Simulation summary

Calculations on the FeY$_{2}$SbO$_{7}$(0 1 0) surface (#74) with DFT-r2SCAN yield a surface energy of 1.1 J/m2.
With r2SCAN+D4, we obtain for the TaHfSe(0 0 1) surface (#129) a surface energy of 0.2 J/m2.
Calculations on the (001) surface of EuH2 (Pnma) with DFT-r2SCAN yield a surface energy of 0.8 J/m2.
With DFT-r2SCAN, we obtain for the ZnCu$_{2}$GeTe$_{3}$S(0 0 1) surface (#8) a surface energy of 0.4 J/m2.
Calculations on the (001) surface of GaSb(BO3)2 (C2) with DFT-r2SCAN yield a surface energy of 0.6 J/m2.
With r2SCAN+rVV10, we obtain for the (01-11) surface of SrGe2 (P-3m1) a surface energy of 0.7 J/m2.
With DFT-r2SCAN, we obtain for the (31-2) surface of Hf3Zr2N4 (C2/m) a surface energy of 1.6 J/m2.
Calculations on the AlTeI(0 1 0) surface (#58) with r2SCAN+rVV10 yield a surface energy of 0.1 J/m2.
Calculations on the (001) surface plane of monoclinic Dy₂RuGe₂ (dysprosium ruthenium germanide) (C2/m) with DFT-r2SCAN yield a surface energy of 1.2 J/m2.
Calculations on the Ti$_{9}$O$_{2}$N$_{4}$(01$\bar{1}$3) surface (#165) with DFT-r2SCAN yield a surface energy of 2.3 J/m2.
With DFT-r2SCAN, we obtain for the Ta$_{6}$Sr$_{3}$Si$_{4}$O$_{26}$(0001) surface (#189) a surface energy of 0.9 J/m2.
With DFT-r2SCAN, we obtain for the RhBiTe(1 0 0) surface (#198) a surface energy of 0.7 J/m2.
Calculations on the (0 0 1) facet of KV$_{3}$O$_{8}$ (potassium trivanadate) (#11) with r2SCAN+rVV10 yield a surface energy of 0.3 J/m2.
Calculations on the Re$_{4}$InC$_{14}$O$_{14}$I$_{3}$(2 0 $\bar{1}$) surface (#15) with r2SCAN+rVV10 yield a surface energy of 0.1 J/m2.
With DFT-r2SCAN, we obtain for the InY$_{2}$(2 1 0) surface (#62) a surface energy of 1.0 J/m2.
Calculations on the AlGa$_{7}$Cu$_{8}$O$_{16}$(0 1 1) surface (#1) with DFT-r2SCAN yield a surface energy of 1.3 J/m2.
Calculations on the TaRaO$_{2}$N(2 1 1) surface (#123) with r2SCAN+rVV10 yield a surface energy of 1.2 J/m2.
Calculations on the (170) surface of YPdCd2 (Cmcm) with DFT-r2SCAN yield a surface energy of 1.1 J/m2.
Calculations on the (110) surface of MgAgSb (F-43m) with DFT-r2SCAN yield a surface energy of 0.7 J/m2.
With r2SCAN+rVV10, we obtain for the cubic perovskite NbCaO$_{3}$(1 0 0) surface a surface energy of 1.3 J/m2.
With DFT-r2SCAN, we obtain for the V$_{2}$B$_{3}$(1 1 1) surface (#63) a surface energy of 3.0 J/m2.
With DFT-r2SCAN, we obtain for the InBe$_{2}$Hf$_{2}$(2 1 0) surface (#127) a surface energy of 2.2 J/m2.
With DFT-r2SCAN, we obtain for the (0001) surface of BaAg2Ga (R-3m) a surface energy of 0.7 J/m2.
Calculations on the Bi$_{2}$Rb$_{3}$I$_{6}$Br$_{3}$(1 0 1) surface (#14) with r2SCAN+rVV10 yield a surface energy of 0.2 J/m2.
Calculations on the (112) surface of MnNiAs (Pnma) with DFT-r2SCAN yield a surface energy of 1.0 J/m2.
Calculations on the Zr$_{3}$CBi(1 3 0) surface (#63) with DFT-r2SCAN yield a surface energy of 1.3 J/m2.
Calculations on the Hg$_{5}$Au$_{6}$(11$\bar{2}$1) surface (#193) with DFT-r2SCAN yield a surface energy of 0.6 J/m2.
With DFT-r2SCAN, we obtain for the ScCuS$_{2}$(0 0 1) surface (#62) a surface energy of 0.6 J/m2.
Calculations on the (1 $\bar{1}$ 0) facet of Cu$_{3}$V$_{2}$O$_{8}$ (copper(II) orthovanadate) (#2) with DFT-r2SCAN yield a surface energy of 0.6 J/m2.
Calculations on the Al$_{3}$LuC$_{3}$(10$\bar{1}$0) surface (#194) with DFT-r2SCAN yield a surface energy of 2.0 J/m2.
Calculations on the (102) surface of Zn2TeSe (I-42d) with DFT-r2SCAN yield a surface energy of 0.4 J/m2.
With r2SCAN+rVV10, we obtain for the CsPI$_{3}$(1 1 0) surface (#14) a surface energy of 0.2 J/m2.